Simulation summary

We ran r2SCAN on dipotassium chromate (K₂CrO₄) in Pnma, #62 and found that its electron effective mass along the a axis is 6.1 m_0, its me*[001] is 11 m_0 and its effective electron mass in the b direction is 15 m_0.
When CsNa₃Pa₄O₁₂ in Im3̄, #204 is calculated with r2SCAN shifted to the HSE06 gap+SOC, the long-wavelength limit of the optical refractive index n∞ is 1.96, the high-frequency dielectric constant is 3.83, the RI at 589 nm is 2.00, the νd is 35, the energy at which direct absorption first reaches 1 per micrometre is 4.92 eV and the calculated excess of the optical onset over the energy gap is 0.53 eV.
When CuMnCr₂O₆ in P1, #1 is calculated with r2SCAN+U, the calculated VBM–CBM gap is 0.62 eV.
When Ti4Zn5Ga2 in P2/m is calculated with r2SCAN, the mean atoms-in-molecules (AIM) charge on Ti is 1.05 e, the mean atoms-in-molecules (AIM) charge on Zn is -0.54 e and the mean atoms-in-molecules (AIM) charge on Ga is -0.76 e.